Simulation summary

compound, symmetry, method, remark, "E_mix (ref. Mg4STe3 and Zn4STe3, both Pmm2) [meV/atom]"
ordered Mg0.5Zn0.5S0.25Te0.75, Pmm2, HSE06 hybrid DFT, doubtful: it includes the strain energy of another functional's geometry, 14.44